First-principles data

Calculations on Bi$_2$O$_2$Se(100) surface in C2/c, #15 (slab thickness = 8.3 Å) with BEEF-vdW yield a calculated smallest direct gap of 1.890 eV.

Calculations on CoPTe(010) surface in P2$_1$/c, #14 (slab thickness = 5.8 Å) with HSE06 yield a calculated smallest direct gap of 0.973 eV.

With r2SCAN+D3(BJ), we obtain for a sheet of Hf2S3Se in P21/m (3 layers) a calculated smallest direct gap of 1.247 eV.

Calculations on Cd$_4$MgSe$_2$Te$_3$(11$\bar{2}$0) surface in R3m, #160 (slab thickness = 4.5 Å) with HSE03 yield a calculated smallest direct gap of 2.702 eV.

Calculations on Cu$_2$RbFrTe$_2$(010) surface in Cm, #8 (slab thickness = 8.7 Å) with PBEsol yield a calculated smallest direct gap of 1.540 eV.

With HSE06, we obtain for SnCuAgTe$_3$(010) surface in P2$_1$/m, #11 (slab thickness = 4.3 Å) a calculated smallest direct gap of 0.633 eV.

With HISS, we obtain for a two-dimensional crystal of GaSF in R3m, #160 (2-layer-thick film) a calculated smallest direct gap of 1.716 eV.

With HSE06, we obtain for a (100)-oriented film of Al$_2$BaS$_4$ (roughly 8 angstroms thick, using the ordered phase's crystallographic axes, outermost sulfur atoms replaced by selenium) a calculated smallest direct gap of 4.221 eV.

With LAK, we obtain for Al$_2$Te$_3$(010) surface in Cc, #9 (slab thickness = 19.0 Å) a calculated smallest direct gap of 1.722 eV. When bulk Al2Te3 (hexagonal, P63mc) is measured, the band gap is 2.3 eV.

Calculations on Ga$_2$Ag$_2$SSe$_3$ in C2, #5 with HISS yield a calculated smallest direct gap of 2.043 eV.

With WC, we obtain for BeRbCl$_3$(010) surface in Cmc2$_1$, #36 (slab thickness = 13.7 Å) a calculated smallest direct gap of 5.141 eV.

Calculations on Zn2Ge3O8 in C2/m with HSE06 yield a calculated smallest direct gap of 4.277 eV.

Calculations on RbK2I3 in P-3m1 with vdW-DF3-opt2 yield a calculated smallest direct gap of 3.645 eV.

Calculations on a two-dimensional crystal of Mo$_4$Se$_7$S in R3m, #160 (1 layer thick) with rev-vdW-DF2 yield a calculated smallest direct gap of 1.518 eV.

With HISS, we obtain for HgP$_2$(001) surface in P4$_3$2$_1$2, #96 (slab thickness = 19.6 Å) a calculated smallest direct gap of 2.427 eV.

With HISS, we obtain for Ga$_2$PBi(110) surface in I$\bar{4}$2d, #122 (slab thickness = 4.2 Å) a calculated smallest direct gap of 2.316 eV.

With HSE06, we obtain for RbSbO$_2$ in C2/c, #15 a calculated smallest direct gap of 3.322 eV.

Calculations on Hg$_2$SiS$_4$(100) surface in I$\bar{4}$2m, #121 (slab thickness = 8.7 Å) with HSEsol yield a calculated smallest direct gap of 3.057 eV.

Calculations on BiCuSrS$_3$(010) surface in P2$_1$/m, #11 (slab thickness = 3.9 Å) with HSE06 yield a calculated smallest direct gap of 2.479 eV.

With HSE06, we obtain for PbHgO$_3$(11$\bar{2}$0) surface in R$\bar{3}$, #148 (slab thickness = 11.6 Å) a calculated smallest direct gap of 0.991 eV.

Calculations on the (100) surface of MgZn2SSe2 in Imm2 (9.9 Å film) with r2SCAN+D3(BJ)-ATM yield a calculated smallest direct gap of 2.738 eV.

Calculations on Cu$_2$NaKTe$_2$ in P$\bar{3}$m1, #164 with HSE06 yield a calculated smallest direct gap of 1.584 eV.

Calculations on LaNa$_3$Cl$_6$(10$\bar{1}$0) surface in R$\bar{3}$, #148 (slab thickness = 8.1 Å) with HSE12s yield a calculated smallest direct gap of 5.892 eV.

With HSE06, we obtain for Zn$_2$Ba$_2$PAsO(010) surface in Cm, #8 (slab thickness = 4.0 Å) a calculated smallest direct gap of 1.354 eV.